Simulation summary

PBEsol at r²SCAN's lattice predicts that Ti on Al's site next to interstitial H in wurtzite AlN (space group P63mc) (charge -1, Cs symmetry, local vibrational mode: the 3rd highest of 3) has an ω_harm of 1184 1/cm. DFT (r2SCAN) gives an O atom (bonded to 1 In and 2 Ga at 1.84 to 2.12 Å) (the higher in coupling of 2 such) in amorphous In-Ga-O with In:Ga = 1:2 (quenched, defect-free, sample ID 4) (remark: such values missed their lab check; a learned potential made the glass; the sign means little, as η is near 1) a nuclear quadrupole coupling constant C_Q of ¹⁷O of 4.81 MHz and an EFG asymmetry parameter η of 0.96. r²SCAN+rVV10 gives the band of the bend of NH bonded to two Si (mixed with the rock of NH2 bonded to Si; the lower in wavenumber of 2 such; one mode per cell) at the reacting site before the step N-MoF5* + NH3 → N-MoF4(NH2)* + HF (earlier: MoF6 binds at N-H and loses F as HF; one surface proton had also moved) on β-Si3N4(0001) with 6.0 NH2 and 6.0 NH per nm² (1.5 nm² cell) (remark: such values missed their lab check in r2SCAN+rVV10) a harmonic vibrational wavenumber ν̃ of 807 1/cm. HSE06 on r²SCAN geometries predicts that a Ga atom (bonded to 4 O; 3.82 Å from the defect) at an O vacancy (charge 0; the missing O was bonded to 3 Ga; nearest metals Ga at 1.2 Å, Ga at 1.7 Å, Ga at 3.0 Å, Zn at 3.1 Å and Ga at 3.5 Å) in In-Ga-Zn oxide (amorphous, 1:4:1 metal atomic ratio) (remark: such values missed their lab check; a learned potential made the glass) has a C_Q (e²qQ/h) of ⁷¹Ga of 21.3 MHz.